N on O's site in amorphous In-Zn oxide (In:Zn = 5:1) (at an O site originally bonded to In at 2.04 Å, In at 2.07 Å, In at 2.11 Å) was studied in DD-PBE0 (remark: a learned potential made the glass; not checked against measurements, and a related check on crystals missed; one site in one model; includes a lasting rearrangement of the glass), where its trap depth Ec − Et (+/−) equals 0.19 eV. Within DFT (r2SCAN), Ga on Al's site next to Ge on Al's site in wurtzite AlN (P63mc) (charge -1) (remark: such values missed their lab check, which had only other elements) is found to have an aluminum 2p initial-state chemical shift in binding energy, referenced to the perfect lattice and averaged over the 3 atoms in the higher-valued of 2 distinct sets lying 4.1 Å from the centre of the defect of -0.28 eV, a ΔEB(Al 2p) w.r.t. perfect bulk (initial-state approx., 1 atom, 4.6 Å from defect center) of -0.28 eV and a ΔEB(Al 2p) w.r.t. perfect bulk (initial-state approx., 1 atom, 5.0 Å from defect center) of -0.62 eV. the reaction ZrCp2Cl2(g) + 6 SiH3Cl(g) → ZrSi2(s) + 2 CpH(g) + 4 SiCl2(g) + 8 H2(g) was studied in rev-vdW-DF2 (remark: this method missed its lab check, putting depositions too far uphill), where its electronic reaction energy ΔEr equals 6.76 eV, its Gibbs reaction energy at 200 °C, all gases at 1 bar each equals 2.06 eV, its Gibbs reaction energy at 300 °C, all gases at 1 bar each equals 1.17 eV and its Gibbs reaction energy at 400 °C, all gases at 1 bar each equals 0.28 eV. Within LDA on PBEsol geometries, random substitution of aluminum by fluorine in Al (Fm-3m, no. 225) (5.8 for every 100 atomic sites of the perfect crystal) (remark: many defects may have changed form on relaxing) is found to have a DOS at EF of 0.38 states/(eV atom). Within PBEsol on HSE06 geometries, the Mg_Hf-Ta_Hf associate in ordered Hf₀.₅Zr₀.₅O₂ (Pc, no. 7) (polar orthorhombic phase, Hf and Zr in alternate (001) planes, charge -2, spin 1/2, about C1 symmetry, nucleus: Mg with 6 O at 2.07 to 2.30 Å, part of the defect, 3.59 Å from the atom with the most spin) (remark: the isotropic part lacks core polarization) is found to have an isotropic HFCC of magnesium-25 of -0.02 MHz and an anisotropic ²⁵Mg hyperfine coupling constant b (A∥ = a + 2b) of -0.08 MHz. the reaction CH3CH(CH3)OH* → CH3CH(CH3)O* + H* on Mo(110) precovered with 3.6 PF3 per nm² (1.12 nm² cell) was studied in harmonic transition-state theory on RPBE//rev-vdW-DF2 (remark: any barrier to entering the layer is left out; may be too fast, as any rise to the separated fragments isn't counted), where its log10 of the reactive sticking coefficient at 300 °C, neglecting site blocking by the layer equals -7.4. An O atom (neighbours Ga at 1.82 Å (which has 4 O), Ga at 1.85 Å (4 O)) in amorphous indium gallium zinc oxide with an atomic ratio of In:Ga:Zn = 1:4:1 (non-defective cell, melt-quench realization 6) was studied in LAK ΔSCF on r2SCAN geometries (remark: not checked against measurements; a learned potential made the glass), where its ΔEB(O 1s) with respect to the pristine-film O average equals -0.14 eV. Random substitution of tantalum by nickel in Ta (Im-3m, no. 229) (concentration of 12.0 per 100 host sites, no thermal vibrations, isotropic average) was studied in PBEsol + Kubo-Greenwood, where its ρ0 equals 49.6 μΩ·cm and its concentration-normalised residual resistivity of the defects equals 4.1 μΩ cm per % of sites. Within r2SCAN+rVV10//rev-vdW-DF2, the reaction HI* → H* + I* on Rh(111) precovered with 2.5 Me-amd per nm² (1.57 nm² cell, Me-amd: N,N'-dimethylacetamidinate) (remark: the same calculation in rev-vdW-DF2 missed its lab check on clean surfaces' barriers; the saddle is mainly another motion than the bond's breaking; the slab's lower magnetic state isn't used) is found to have an activation energy from the adsorbed reactant of 0.03 eV and a reverse Ea relative to isolated adsorbed products of 2.31 eV. Within HISS, the point defect Ni_Si in sinoite (Si₂N₂O) (M_tot = 3 μ_B at q = -1, M_tot = 2 μ_B at q = -2) (remark: from an extrapolated curve; such barriers missed their lab check, and real ones can be far lower) is found to have a classical e⁻ capture barrier (CCD curve crossing, q_initial = -1) of 2.33 eV. Within LAK on r2SCAN geometries, an O atom (bonded to 4 Zn; 2.82 Å from the defect) at interstitial H (charge -1; as H on metal; nearest metals Zn at 1.6 Å, Zn at 1.8 Å, Zn at 3.0 Å, Zn at 3.0 Å and Zn at 3.2 Å) in amorphous Ga-Zn oxide (Ga:Zn = 1:5) (remark: such values missed their lab check; a learned potential made the glass; usually not the lowest form at this charge) is found to have a C_Q(¹⁷O) of -3.00 MHz. Within RPBE//rev-vdW-DF2, the reaction Ir(cod)(Cp)* → Ir(Cp)* + cod* on Ir(211) (cod: 1,5-cyclooctadiene) (remark: an adsorbate's ring lies on the surface, and has nearly left its metal; the barrier may be far too high, as the path may not begin at the reactant's lowest pose; only an estimate, as no saddle converged) is found to have an activation energy from the adsorbed reactant of 5.00 eV.